Calculated properties

Calculations on TlLaI [P4/nmm] with HSE06+D3 yield a net magnetization of 0.00 μB per atom.

With r2SCAN, we obtain for orthorhombic MnPt₅ [Cmmm] an atomic volume of 15.1 Å³/atom.

Calculations on YHfN2 [R-3m] with r2SCAN, from the Fermi surface yield an average plasma frequency ωp of 6.38 eV.

With the Boltzmann equation for a metal (r2SCAN, scaled by Ziman's formula, with PBEsol's spin-orbit correction), we obtain for La4ThSb5 [I4/m] a phonon-limited resistivity at 77 K from the Ziman formula (r2SCAN, including any spin-orbit correction) of 5.45 μΩ cm.

With r2SCAN+D4, we obtain for 2H-WTe₂ an enthalpy of formation of -0.09 eV/atom. Experiment gives WTe2 (Pmn21) a formation enthalpy of -38 kJ/mol, or -0.131 eV/atom (single crystal, 298.15 K, fluorine combustion calorimetry).

Calculations on orthorhombic Sr₃AlAs₃ [Cmce] with HSE06 yield an a-axis lattice thermal conductivity at room temperature (BTE, HSE06) of 1.50 W/(m K), a BTE-calculated LTC along the b axis at room temperature using HSE06 of 1.49 W/(m K), a lattice thermal cond. κ_latt ∥ c (T = 300 K, HSE06, Boltzmann eq.) of 1.87 W/(m K), a κ-weighted median phonon MFP (HSE06, BTE, 300 K) of 31.8 nm, an isotopically pure mean κL at room temperature (HSE06, BTE) of 1.62 W/(m K) and a 4ph share of the total scattering rate of heat-carrying phonons at room temperature (HSE06 phonon BTE) of 7.0 %.

With r2SCANh, we obtain for monoclinic Sr₂Ti₆O₁₁N₂ [Cm] (remark: without LO-TO splitting) a highest optical phonon frequency at Γ of 909 cm⁻¹.

Calculations on cubic Ni₂TaAl [Fm3̄m] with r2SCAN yield a density of 10.34 g cm⁻³, a decomposition energy (negative if stable) of 13 meV/atom, an energy of cohesion of 5.69 eV/atom and a density of states at the Fermi level of 0.51 per eV per atom.

With phonons at Γ and the response to a field (r2SCAN+rVV10), we obtain for orthorhombic ZrSnSe₄ [Imm2] (temperature: 600, bands: hse06, carriers: holes, doping: 19) a total (electronic + ionic) dielectric constant passed to AMSET of 18.9 and an effective polar-mode energy Epo of 19 meV.

Calculations on monoclinic Ni₃AlO₆ [P2₁/m] (double counting: fixed, bands: r2scan, kelvin: 600, wavelength: 5000) with r2SCAN+DMFT at 600 K with no U on the anions and a fixed double counting, paramagnetic, from the conductivity under 0.5 eV (remark: as a metal, which may be false) yield an effective plasma frequency ωp from the DMFT optical spectral weight below 0.5 eV of 1.34 eV.

With r2SCAN, we obtain for Pb3O4 [Pbam] a calculated bandgap of 1.35 eV. In experiments on Pb3O4 (P42/mbc), the band gap is 2.1 eV (n-type).

With G₀W₀@PBEsol, we obtain for cubic Mn₃GaN [Pm3̄m] an electron lifetime at 2 eV (G0W0 on PBEsol) of 2.4 fs, an inelastic mean free path λ for electrons at 2 eV from one-shot GW with a PBEsol starting point of 0.5 nm, an inelastic mean free path λ for electrons at 5 eV from one-shot GW with a PBEsol starting point of 0.6 nm, a hole lifetime at 2 eV (G0W0 on PBEsol) of 2.5 fs, an inelastic mean free path λh for holes at 2 eV from one-shot GW with a PBEsol starting point of 0.5 nm and a PBEsol-based G₀W₀ electron inelastic mean free path ratio (majority over minority spin) at 2 eV of 1.51.

Calculations on NdSBr [P21/c] with r2SCAN+rVV10 yield an enthalpy of formation of -2.32 eV/atom.

With r2SCAN+rVV10, we obtain for trigonal Mg₂HfN₂ [P3̄m1] a density of 6.35 g cm⁻³, a decomposition energy (negative if stable) of 115 meV/atom, an energy of cohesion of 5.26 eV/atom and a density of states at the Fermi level of 0.18 per eV per atom.

Calculations on a (1 1 1̄) slab of monoclinic Na₄SnGe₂S₆ [C2] with r2SCAN yield a specific surface energy of 0.36 J/m^2.

With r2SCAN+rVV10, we obtain for chalcopyrite ZnSnAs₂ an enthalpy of formation of -0.25 eV/atom. In experiments on ZnSnAs2 (I-42d), the formation enthalpy is -58.6 kJ/mol.

Calculations on orthorhombic GdFeO₃ with Boltzmann equation in r2SCAN+U (remark: without scattering by spins) yield a lattice thermal conductivity anisotropy κ_max/κ_min at room temperature (r2SCAN+U, BTE) of 1.12, a r2SCAN+U BTE phonon thermal conductivity κph in the direction of poorest heat conduction at room temperature of 5.31 W/(m K) and a mean phonon thermal conductivity κph at room temperature calculated using r2SCAN with a Hubbard U correction of 5.67 W/(m K).

With r2SCAN, we obtain for tetragonal Ti₆ON₂ [P4₂/mnm] (spin-orbit: if heavy) an electrical resistivity of a square nanowire 8 nm wide at room temperature (r2SCAN, with any SOC correction) of 25.0 μΩ cm.

Calculations on hexagonal Nd₃UO₆Cl₃ [P6₃/m] with HSE06 (remark: 4f levels left out) yield a calculated min. direct gap of 2.98 eV.

Calculations on monoclinic Ca₄Ag₂O₇ [P2₁/c] with r2SCAN's bands fitted to HSE06's (with spin-orbit coupling) yield a band gap used in the calculation (HSE06 with spin-orbit coupling) of 1.80 eV.

Calculations on YInN2 [Pnma] (wavelength: 248, thickness: 2000, diameter: 80, bias: 5, gap: HSE06, bands: semilocal, permittivity: 12.3) with HSE06, with r2SCAN's spin-orbit correction (remark: with an input set by hand) yield a calculated photodiode band gap of 1.73 eV.

With HSE06, we obtain for orthorhombic SrZnOS [Cmcm] a calculated bandgap of 3.56 eV.

Calculations on La2In3Bi3 [Pmmm] with r2SCAN+rVV10 yield a density of 8.98 g cm⁻³, a decomposition energy (negative if stable) of 24 meV/atom, an energy of cohesion of 3.64 eV/atom and a density of states at the Fermi level of 0.45 per eV per atom.

With HSE06, we obtain for rhombohedral ZnAlPSe [R3m] a calculated bandgap of 2.93 eV.